Simulation summary

Crystal & System & Method & Remark & E$_{b}$ (positive = bound) vs. 2 isolated interstitial H atoms 5.8 Å into a-InGaZnO$_{4}$, E$_{F}$ at the VBM of a-InGaZnO$_{4}$ [eV] & Binding energy (positive if bound) relative to 2 separate atoms of interstitial H 5.8 Å into the amorphous InGaZnO$_{4}$, Fermi level at mid-gap of amorphous InGaZnO$_{4}$ [eV] & Binding energy of 2 H atoms relative to separate interstitials 5.8 Å into amorphous InGaZnO$_{4}$ (positive if bound), Fermi level at the amorphous InGaZnO$_{4}$ conduction-band edge [eV] \\
\hline
an O vacancy with added 2 H near the interface of amorphous HfO2 on amorphous InGaZnO4 & 2.0 Å into the amorphous InGaZnO4 from interface 2 & r2SCAN & one site in one model; a nearby site is lower; a lower state of another sort isn't counted; a lower structure may be missing; the passivant doesn't stay bonded at the defect; not checked against measurements & -1.06 & -1.06 & -1.06 \\